{"formula": "silicon carbide(10-10)", "sg": "P6_3mc", "case": "outermost layer SiC (out of Si5C5), subsurface Si4C4 (out of Si5C5) and Si6C6", "xc": "r2SCAN", "tensile surface stress averaged over directions [N/m]": -0.5}
{"formula": "RbMnP2O7", "sg": "P21/c", "case": "(001) surface, ending in half a plane of O over O, Rb, P, PO, O, Mn2O6, O, PO, P, Rb, O and 2 O", "xc": "r2SCAN+U", "tensile surface stress averaged over directions [N/m]": 0.5}